At the DFT-r2SCAN level, tetragonal CuCo$_{2}$Si$_{2}$ (P4/mbm, #127) shows a modulus of the copper nuclear quadrupole coupling e²Qq/h of 14.5 MHz, a highest nuclear quadrupole resonance frequency of copper of 7.23 MHz, a main component V$_{zz}$ of the EFG tensor at Si of -2.40 ×10²¹ V/m² and an EFG asymmetry (Si) of 0.25.
According to DFT-r2SCAN, CrCoP (Pnma) has a modulus of the cobalt nuclear quadrupole coupling e²Qq/h of 24.9 MHz, a highest nuclear quadrupole resonance frequency of cobalt of 5.12 MHz, a main component V$_{zz}$ of the EFG tensor at P of -1.50 ×10²¹ V/m² and an EFG asymmetry (P) of 0.75.